First-principles data

Compound, Symmetry, Case, Functional, Remark, Result
CuAu2Zn, No. 139, 197Au Mössbauer spectrum, DFT-r2SCAN, -, quadrupole splitting (QS) at the Au site -0.24 mm/s; Vzz at the Au nucleus -2.22 ×10²¹ V/m²; gold electric field gradient (EFG) asymmetry parameter 0.00
Sr5Ta4O15, No. 165, electron carriers, r2SCAN + spin-orbit coupling, -, peak thermoelectric power factor per relaxation time at room temperature 7.2 ×10¹⁰ W/(m K² s); peak thermoelectric power factor per relaxation time at 600 K 20 ×10¹⁰ W/(m K² s); peak thermoelectric power factor per relaxation time at 900 K 32 ×10¹⁰ W/(m K² s)
BiScO3(010) with a rhombohedral BaTiO3(11-20) overlayer, -, -, r2SCAN+rVV10 with HSE06 band edges, this method missed its lab check, conduction band offset Ec(BaTiO3) − Ec(BiScO3) -0.30 eV
Cu2HgSnTe3Se, No. 8, -, r2SCAN+rVV10, -, "Sn a-axis RMS displacement at 298 K 0.115 Å; u_rms(Sn) along b at 298 K 0.115 Å; root mean square atomic displacement (Sn, ∥ c, 298 K) 0.109 Å; Te a-axis RMS displacement at 298 K 0.118 Å; u_rms(Te) along b at 298 K 0.116 Å; root mean square atomic displacement (Te, ∥ c, 298 K) 0.117 Å"
Sr8V6O19, No. 5, -, r2SCAN+U shifted to the HSE06 gap, -, α at 589 nm (direct transitions only) 18 per μm
β-LaSc3(BO3)4, -, electron carriers, HSE06 + spin-orbit coupling, "The electrons are so heavy that they may hop rather than move in bands, which the calculation assumes", thermoelectric power at room temperature and a carrier density of 1e+18 cm⁻³ -773 μV K⁻¹; thermoelectric power at room temperature and a carrier density of 1e+19 cm⁻³ -574 μV K⁻¹; thermoelectric power at room temperature and a carrier density of 1e+20 cm⁻³ -377 μV K⁻¹; thermoelectric power at room temperature and a carrier density of 1e+21 cm⁻³ -182 μV K⁻¹
Nb3CoC, No. 63, -, r2SCAN + spin-orbit coupling, -, magnetocrystalline anisotropy coefficient 0.22 MJ/m³; magnetocrystalline anisotropy (MCA) 0.098 meV per magnetic atom
Mo3Te2Se2S2, No. 156, valence-band holes, r2SCAN + spin-orbit coupling, "The undoped crystal's own electrons and holes change the coefficient by 10 μV/K or more up to 10²⁰ per cm³ at 300 K, up to 10²¹ at 600 K and up to 10²¹ at 900 K, and the second set's often at heavier doping and lower temperature too. Those values hang on the overlap, and on giving electrons and holes the same relaxation time. r2SCAN can close a real gap. HSE06 gives these bands no gap", peak thermoelectric power factor per relaxation time at room temperature 3.6 ×10¹⁰ W/(m K² s); peak thermoelectric power factor per relaxation time at 600 K 5.8 ×10¹⁰ W/(m K² s); peak thermoelectric power factor per relaxation time at 900 K 6.4 ×10¹⁰ W/(m K² s)
NbWMn4, F-43m, -, r2SCAN + spin-orbit coupling, -, magnetocrystalline anisotropy coefficient 9.13 MJ/m³; magnetocrystalline anisotropy (MCA) 1.2 meV per magnetic atom
HgGeS3, No. 2, -, r2SCAN+rVV10, -, Vzz at the Hg nucleus -64.6 ×10²¹ V/m²; mercury electric field gradient (EFG) asymmetry parameter 0.18; Hg NQCC (absolute value) 605 MHz; frequency of the uppermost Hg NQR line 304 MHz
Co2NiRh, No. 51, -, r2SCAN + spin-orbit coupling, -, m_orb(Rh) for M ∥ b 0.073 Bohr magnetons; rhodium orbital moment m_orb for S ∥ a 0.072 Bohr magnetons
"ZnSiAs2(100) with a ZnSnP2(100) overlayer, lattice match 3", -, -, r2SCAN+rVV10, -, interface dipole energy -0.91 eV
brannerite-type CdV2O6, -, native Cd interstitial (Cd_i), r2SCAN with HSE06 band edges, further charges may be stable, (+/0) charge transition level below the CBM 0.86 eV
Sr2ErNpN4, P2/m, -, r2SCAN shifted to the HSE06 gap, -, 589 nm refractive index for polarization 31° off the c-axis 2.63; refractive index n along [010] at λ = 589 nm 2.80; refractive index at 589 nm for light polarized at 13° to a 2.83
Sc4IrAu2, No. 166, 193Ir Mössbauer spectrum, DFT-r2SCAN, -, quadrupole splitting (QS) at the Ir site 0.39 mm/s; Vzz at the Ir nucleus 2.53 ×10²¹ V/m²; iridium electric field gradient (EFG) asymmetry parameter 0.00
Ba2SnSe2S2, No. 11, -, r2SCAN + spin-orbit coupling, -, 900 K conductivity-to-relaxation-time ratio (undoped) 1.2e-05 ×10¹⁸ per Ω m s
1L-BiTeBr/1L-WSi2N4, -, -, r2SCAN+rVV10 with HSE06 band edges, "unreliable, as it has next to no gap; this method failed a lab check: barrier for holes", valence band offset Ev(WSi2N4) − Ev(BiTeBr) 1.246 eV
CuMnRhO6, C2/c, -, DFT-r2SCAN, -, magnetic transition temperature from mean-field theory (MFT) 260 K
Ag2HgGeSeS3, No. 8, -, DFT-r2SCAN, -, rms vibrational amplitude of silver along a single axis at T = 0 K 0.060 Å; rms vibrational amplitude of mercury along a single axis at T = 0 K 0.049 Å; rms vibrational amplitude of germanium along a single axis at T = 0 K 0.043 Å; rms vibrational amplitude of selenium along a single axis at T = 0 K 0.048 Å; rms vibrational amplitude of sulfur along a single axis at T = 0 K 0.055 Å
Y6MnGa2, No. 189, -, r2SCAN + spin-orbit coupling, -, magnetocrystalline anisotropy coefficient -0.0001 MJ/m³; magnetocrystalline anisotropy (MCA) -0.0001 meV per magnetic atom
Ag2In2Te3S, C2, -, GW (G0W0 from r2SCAN), -, calculated energy gap 1.20 eV
NaBS2O8, No. 13, at T = 300 K, DFT-r2SCAN, -, phonon thermal conductivity along the a axis 0.88 W m-1 K-1; c-axis lattice thermal conductivity 2.9 W m-1 K-1
GaN–amorphous Sr0.7Nb0.3O1.45 interface, -, -, DFT-r2SCAN, a learned potential made the glass, insulator mass density ρ 4.317 g/cm3; ion-clamped dielectric constant of the insulator 3.255
NaAuS4O14, No. 14, -, DFT-r2SCAN, -, Au NQCC (absolute value) 119 MHz; frequency of the uppermost Au NQR line 61.4 MHz